Task: estimate the r2SCAN result for tetragonal Pt2Ni4P (space group P4/mmm, No. 123).
Answer: D_calc 12.46 g/cm3, E_compound − E_competing phases 66 meV atom⁻¹, cohesive energy (E_coh) 4.99 eV per atom and DOS at the Fermi level 0.71 per eV per atom

Q: What does r²SCAN+U give for Sr3FeGaO6 (space group Cmcm)?
A: The D_calc is 5.32 g/cm3 and the E_compound − E_competing phases is 12 meV atom⁻¹.

Task: estimate the r2SCAN result for K5Na24 (space group P-3m1).
Answer: D_calc 0.97 g/cm3, E_compound − E_competing phases 19 meV atom⁻¹, cohesive energy (E_coh) 1.02 eV per atom and DOS at the Fermi level 0.51 per eV per atom

Q: What does r²SCAN+rVV10 give for trigonal PdBa2I2 (space group P-3m1, No. 164)?
A: The D_calc is 4.87 g/cm3, the E_compound − E_competing phases is 195 meV atom⁻¹ and the cohesive energy (E_coh) is 3.66 eV per atom.